First-principles data

G0W0 from r2SCAN gives BaSrO2 (No. 123) (start: r²SCAN) a least direct gap by G0W0 from r2SCAN of 3.75 eV and an excess of the least direct gap over the band gap by G0W0 from r2SCAN of 0.00 eV.